## monoclinic Ag1 Au1 Pt8 (space group #10)
GGA-PBEsol results
formation energy: 0.00 eV atom⁻¹